Simulation summary

According to r²SCAN+rVV10, the etch step (*Ge)2(*SiF)SiF + HF(g) → (*Ge)2SiF2 + *SiHF (HF breaking the Si-Si dimer bond; Ge in place of two of the site's Si neighbours) on Si(100) 2×1 with both atoms of every dimer bearing one F (cell area 1.18 nm²) (remark: not checked against measurements) has a ΔE_ads before reaction (negative if bound) of -0.35 eV and a reaction energy ΔEr from the isolated reactants to the product of -1.70 eV.

At the RPBE//r²SCAN+rVV10 level, the etch step (*Ge)2GeF2 + F2(g) → (*Ge)GeF3 + *GeF (F2 breaking the Ge-Ge back bond; once the site has reacted with 1 F2) on Si0.5Ge0.5(100)-(2×1), with one F on each dimer atom (1.22 nm² cell) (remark: not checked against measurements; one random arrangement of the alloy) shows a ΔE_ads before reaction (negative if bound) of 0.24 eV, a reaction energy ΔEr from the isolated reactants to the product of -5.03 eV and a reaction energy relative to the separated reactants, at the most favorable site found of -5.20 eV.

According to rev-vdW-DF2//r²SCAN+rVV10, the reaction O-H* + Si2H6 → O-SiH3* + SiH4 (first ligand exchange) on amorphous SiO2 surface with an OH density of 4.1 nm⁻² (surface supercell of 1.45 nm²) (remark: not checked against measurements; one patch of a glass that a learned potential made) has an adsorption energy of the reactant before it reacts (negative values mean binding) of -0.52 eV, an overall reaction energy, from separated reactants to separated products of -1.02 eV, an energy of the adsorbed products relative to the separated reactants, before desorption of -1.32 eV and an energy required to desorb the gaseous product of 0.30 eV.

According to HSE06-D3(BJ)//r²SCAN+rVV10, the reaction SiHCl3(g) → SiCl3* + H* (dissociative adsorption; SiCl3 goes to the Si atom and H to the C atom) at an atom of a step's edge and a top atom bonded to it (bare C and bare Si) on H-covered 4H-SiC(0001) with bilayer steps, apart from the reacting sites (surface supercell of 2.62 nm²) (remark: not checked against measurements) has an adsorption energy of the reactant before it reacts (negative values mean binding) of -0.81 eV and an overall reaction energy, from the separated reactants to the product of -3.18 eV.

According to RPBE//r²SCAN+rVV10, the reaction N-H* + SiMe3(NMe2) → N-SiMe3* + HNMe2 (first ligand exchange) on β-Si3N4(10-10) with 4.5 NH2 and 4.5 NH per nm² (1.32 nm² cell) (remark: not checked against measurements) has an adsorption energy of the reactant before it reacts (negative values mean binding) of 0.35 eV, an overall reaction energy, from separated reactants to separated products of 0.45 eV, an overall reaction energy at the best site found, separated reactants to separated products of 0.32 eV, an energy of the adsorbed products relative to the separated reactants, before desorption of 0.72 eV and an energy required to desorb the gaseous product of -0.27 eV.